Simulation summary

Compound & Case & Method & Remark & Energy change on moving the solute from a substitutional site in bulk Mo to the segregation site [eV] \\
\hline
P at the Mo/TiN coincidence phase boundary, (110) plane of Mo against the N-terminated (111) plane of TiN & substituting on the most open Mo site, one solute atom per 0.98 nm², matched at 14:13 surface cells, rotated by 0.8°, TiN strained by 0.2% and -2.7% & r²SCAN & not checked against measurements; an idealized interface, with no sites tried inside the TiN & -0.42 \\